First-principles data

When Pb5STe4 (I4/mmm) (+3.38% shear strain between [001] and [100]) is calculated with GFN1-xTB (tight binding), the energy relative to the unstrained cell is 1.334 meV/atom and the shear stress is 0.433 GPa.
We ran PET-OMat-S (machine-learned potential) on NbZrHf₄N₆ (P3m1) ((0001) plane strained biaxially by +1.5%) and found that its energy relative to the unstrained cell is 6.373 meV/atom and its mean in-plane stress, positive in tension is 5.789 GPa.
When ordered Cd₀.₆Zn₀.₄O (R-3m) (uniaxially strained by +2% along [0001]) is calculated with PET-MAD-S 1.6 (machine-learned potential), the energy relative to the unstrained cell is 2.674 meV/atom and the uniaxial stress, positive in tension is 3.743 GPa.
We ran PET-MAD-S 1.6 (machine-learned potential) on Ti₅SiN₈ (F-43m) ((001) plane strained biaxially by -1%) and found that its energy relative to the unstrained cell is 2.796 meV/atom and its mean in-plane stress, positive in tension is -4.302 GPa.
When CdZnO2 (R3m) (+3.38% shear strain between [11-20] and [0001]) is calculated with DFT-PBE (remark: doubtful: it includes the strain energy of another functional's geometry), the energy relative to the unstrained cell is 0.809 meV/atom.
We ran PET-OMAD-S (machine-learned potential) on hexagonal GeSb2Te4 (R-3m) (+5.4% shear strain between [11-20] and [1-100]) and found that its energy relative to the unstrained cell is 4.397 meV/atom and its shear stress is 0.926 GPa.
We ran PET-MAD-S 1.6 (machine-learned potential) on In3AsSb2 (I-4m2) (+2.25% biaxial strain in the (001) plane, other dimensions held) and found that its energy relative to the unstrained cell is 10.35 meV/atom and its mean in-plane stress, positive in tension is 2.156 GPa.
When ordered PbHf₀.₅Ti₀.₅O₃ (P4mm) (uniaxial ε_[001] = +1%, ε_⊥ = 0) is calculated with MACE-MPA-0+D3(BJ) (machine-learned potential), the energy relative to the unstrained cell is 0.579 meV/atom and the uniaxial stress, positive in tension is 1.307 GPa.
When SnGaAg₆ (Pmm2) ((001) plane strained biaxially by +3%) is calculated with PET-MAD-S 1.6 (machine-learned potential), the energy relative to the unstrained cell is 7.797 meV/atom and the mean in-plane stress, positive in tension is 2.198 GPa.
When WO₃ (Pm-3m) ((110) plane strained biaxially by -1%) is calculated with DFT-PBEsol, the energy relative to the unstrained cell is 4.253 meV/atom and the mean in-plane stress, positive in tension is -4.707 GPa.
When ordered Hf₀.₅Ti₀.₅Si₂ (Amm2) (+3.6% [010]/[100] shear strain) is calculated with PET-OMat-S (machine-learned potential), the energy relative to the unstrained cell is 6.733 meV/atom and the shear stress is 3.870 GPa.
We ran DFT-r2SCAN on cubic GaAs (under biaxial strain of +3% in the (001) plane, other dimensions fixed) and found that its energy relative to the unstrained cell is 19.83 meV/atom and its mean in-plane stress, positive in tension is 4.354 GPa.
We ran PET-OMat-S (machine-learned potential) on TaTiGe₂Si₂ (F222) (uniaxially strained by -1.5% along [100]) and found that its energy relative to the unstrained cell is 2.746 meV/atom and its uniaxial stress, positive in tension is -3.910 GPa.
We ran PBE+D3(BJ) on 2H-WSe2 (P63/mmc) (-3.6% biaxial strain in the (0001) plane) and found that its energy relative to the unstrained cell is 40.70 meV/atom and its mean in-plane stress, positive in tension is -9.737 GPa.
We ran GFN1-xTB (tight binding) on ordered Ga₀.₈Al₀.₂As (Imm2) (uniaxially strained by -2.25% along [100]) and found that its energy relative to the unstrained cell is 3.029 meV/atom and its uniaxial stress, positive in tension is -1.902 GPa.
When perovskite ScGdO₃ (uniaxially strained by +1.6% along [010]) is calculated with rigid-ion Morse (force field), the energy relative to the unstrained cell is 1.911 meV/atom and the uniaxial stress, positive in tension is 2.930 GPa.